First-principles data

1. Ti2Ta4Ni3 in I4/mcm: r2SCAN density 12.11 g/cm³, energy above competing phases 13 meV/atom, cohesive energy 6.38 eV/atom, states at Fermi level 1.14 per eV per atom
2. BaRu<sub>2</sub>O<sub>4</sub> in P2<sub>1</sub>/m, non-spin-polarized: r2SCAN density 6.82 g/cm³, cohesive energy 5.24 eV/atom
3. Cs<sub>2</sub>CrCl<sub>4</sub> in Cmce: r2SCAN+U density 3.36 g/cm³, energy above competing phases -23 meV/atom
4. NaRh<sub>4</sub>As<sub>3</sub> in P4/mmm, non-spin-polarized: r2SCAN density 8.19 g/cm³, cohesive energy 4.51 eV/atom, states at Fermi level 0.24 per eV per atom